* MoF6 on the bare ruthenium (0001) surface, coverage 0.99 per nm², intact: vdW-DF2 (remark: at best metastable, as a reacted form is lower in r2SCAN+rVV10) shortest bond from adsorbate Mo to surface Ru 2.57 Å